| Compound | Space group | System | Method | Remark | Result |
|---|---|---|---|---|---|
| (10-10) face of GaN whose topmost Ga atoms each carry one NH<sub>2</sub> and whose topmost N atoms each carry one H | - | band of the antisymmetric N-H stretch of weakly hydrogen-bonded NH2 bonded to Ga (one mode per cell) at the reacting site after the step N-H* + HfCl4 → N-HfCl3* + HCl, 1.0 nm² cell | DFT-PBEsol | the product may have lower forms | wave number (harmonic) 3428 1/cm |
| Si0.5Ge0.5(100), with OH on each dimer's Si and H on its Ge, on alternate sides of the row | - | band of the Si-O stretch of OH bonded to Si (mixed with the bend of OH bonded to Si; motion of the slab's own bonds; the lower in wavenumber of 2 such; 3 modes per cell) at the reacting site before the step O-H* + MoO2Cl2 → O-MoO2Cl* + HCl, 1.2 nm² cell | r2SCAN+rVV10 | one random arrangement of the alloy | harmonic freq. (intensity-weighted avg.) 806 1/cm |
| H-passivated Si(100)-2×1 surface made up of H–Si–Si–H dimers | - | band of the C-H stretch of CH2 bonded to C and N (the 2nd highest in wavenumber of 4 such; 3 modes per cell) at the reacting site after the step Si-H* + Hf(NEt2)4 → Si-Hf(NEt2)3* + HNEt2, 1.2 nm² cell | r2SCAN+rVV10 | the product may have lower forms | harmonic freq. (intensity-weighted avg.) 2948 1/cm; fundamental frequency in the Morse oscillator model 2811 1/cm; harmonic frequency with H replaced by D 2170 1/cm |
| β-Si3N4 | P63/m | P on Si's site next to interstitial O, charge 0, Cs symmetry, local vibrational mode: the 3rd highest of 3, mostly of atoms other than the defect's P and O, in a phonon gap | DFT-r2SCAN | its lab check passed, but had no case like this | wave number within the harmonic approximation 793 1/cm |
| bare molybdenum (110) substrate | - | band of the Mo-C stretch of CH bonded to two C and Mo (mixed with the symmetric Mo-C stretch of CH bonded to two C and two Mo; one mode per cell) at the reacting site after the step C5H5* → C5H4* + H* (earlier: Cp is adsorbed alone), 1.1 nm² cell | rev-vdW-DF2 | such values missed their lab check in r2SCAN+rVV10; the product may have lower forms | wave number (harmonic) 338 1/cm |
| zinc-blende GaAs | F-43m | C on As's site next to Si on Ga's site, charge 0, C3v symmetry, local vibrational mode: the 3rd highest of 4, 2-fold degenerate | RPBE at r2SCAN's lattice | - | harmonic vibrational frequency (64-site supercell, single k-point) 349 1/cm |
| α-cristobalite SiO<sub>2</sub>(101) with a single-silanol density of 4.9 nm⁻² | - | band of the O-H stretch of weakly hydrogen-bonded OH bonded to Si (3 modes per cell) at the reacting site before the step La-O-H* + HfCl4 → La-O-HfCl3* + HCl (earlier: LaCp3 binds at O-H and loses Cp as CpH, then H2O replaces the grafted group's Cp with OH, releasing CpH (twice)), 1.6 nm² cell | r2SCAN+rVV10 | such values missed their lab check in r2SCAN+rVV10; other bonds also changed, which the equation doesn't show | harmonic freq. (intensity-weighted avg.) 3760 1/cm; harmonic frequency with H replaced by D 2739 1/cm |
| 4H-SiC | - | vanadium substitutional on silicon complexed with a magnesium substitutional on silicon, 4H polytype, charge -1, Cs symmetry, local vibrational mode: the 4th highest of 5, mostly of atoms other than the defect's Mg, in a phonon gap | DFT-r2SCAN | its lab check passed, but had no case like this; the structure may be metastable in r2SCAN | wave number within the harmonic approximation 701 1/cm; ω<sub>harm</sub> (²⁶Mg substituted for ²⁴Mg at the defect Mg) 700 1/cm; harmonic frequency with ¹³C replacing one ¹²C atom 2.10 Å from the defect's Mg 685 1/cm |
| amine-functionalized monoclinic HfO<sub>2</sub>(001) (3.8 bridging NH<sub>2</sub> per nm², 3.8 bridging OH per nm²) | - | band of the scissor of NH2 bonded to two Hf (2 modes per cell) at the reacting site after the step N-H* + HfCl4 → N-HfCl3* + HCl, 1.1 nm² cell | rev-vdW-DF2 | such values missed their lab check in r2SCAN+rVV10; the product may have lower forms | harmonic freq. (intensity-weighted avg.) 1528 1/cm |
| ZrHfO<sub>4</sub> | Pc | point defect C<sub>O</sub>, polar orthorhombic phase, Hf and Zr in alternate (001) planes, charge +3, at a 4-fold site of O, C1 symmetry, local vibrational mode: the highest of 2 | HSE06 at r2SCAN's lattice | its lab check passed, but had no case like this | wave number within the harmonic approximation 1101 1/cm |
| bare ruthenium (0001) substrate | - | band of the rock of CH2 bonded to N and Ru (mixed with the twist of CH2 bonded to N and Ru; one mode per cell) at the reacting site after the step NMe2* → MeN=CH2* + H* (earlier: NMe2 is adsorbed alone), 1.0 nm² cell | DFT-PBEsol | such values missed their lab check in r2SCAN+rVV10; the product may have lower forms | wave number (harmonic) 591 1/cm |
| hydroxylated α-Al<sub>2</sub>O<sub>3</sub>(0001) surface with 15.3 bridging OH groups per nm² | - | band of the bend of OH bonded to two Al (the higher in wavenumber of 2 such; one mode per cell) at the reacting site after the step O-H* + Ru(EtCp)2 → O-Ru(EtCp)* + EtCpH, 1.4 nm² cell | r2SCAN+rVV10 | such values missed their lab check in r2SCAN+rVV10; the product may have lower forms; less sure, as it couples to atoms that were held | wave number (harmonic) 799 1/cm |
| bare Ir(111) | - | band of the antisymmetric deformation of CH3 bonded to Si (mixed with the antisymmetric deformation of CH3 bonded to N; umbrella of CH3 bonded to N; 5 modes per cell) at the reacting site after the step SiMe3* → SiMe2* + Me* (earlier: SiMe3(NMe2) dissociates at its bond to NMe2), 1.0 nm² cell | r2SCAN+rVV10 | such values missed their lab check in r2SCAN+rVV10; the product may have lower forms | harmonic freq. (intensity-weighted avg.) 1416 1/cm; harmonic frequency with H replaced by D 1023 1/cm |
| a-InGaZnO<sub>4</sub> terminated by OH at an areal density of 6.9 nm⁻² | - | band of the bend of OH bonded to Al and In (mixed with the bend of OH bonded to two Zn; the lower in wavenumber of 2 such; one mode per cell) at the reacting site before the step O-AlCl2* + H2O → O-AlCl(OH)* + HCl (earlier: AlCl3 monomer binds at O-H and loses Cl as HCl), 1.2 nm² cell | r2SCAN+rVV10 | such values missed their lab check in r2SCAN+rVV10; one small patch, and a learned potential made the glass | wave number (harmonic) 888 1/cm; harmonic frequency with H replaced by D 639 1/cm |
| hexagonal La2O3 | P-3m1 | Ge on La's site next to interstitial H, charge +2, C1 symmetry, local vibrational mode: the 3rd highest of 3 found about its light atoms, a bend or wag of H across its bond to O | HSE06 at r2SCAN's lattice | - | wave number within the harmonic approximation 782 1/cm |
| zinc-blende ZnS | F-43m | V<sub>Zn</sub>–Al<sub>Zn</sub> complex, charge -1, Cs symmetry, local vibrational mode: the 3rd highest of 5 found about its light atoms | HSE06 at r2SCAN's lattice | the defect has a further local mode, which wasn't calculated | harmonic vibrational frequency (64-site supercell, single k-point) 419 1/cm |